{"compound": "Pd2 Si1", "space_group": "P6̄2m, No. 189", "system": "Y solute, chemical potentials bounded by the elemental phases or spontaneous vacancy formation, competing compounds not considered", "method": "RPBE on r²SCAN geometries", "remark": "the same calculation in r2SCAN missed its lab check", "activation energy for Pd-vacancy-mediated diffusion at equilibrium under Pd-rich conditions, referenced to the most stable site [eV]": 3.65, "Si-rich equilibrium activation enthalpy of diffusion via V_Pd, with its most stable site as the zero of energy [eV]": 1.31}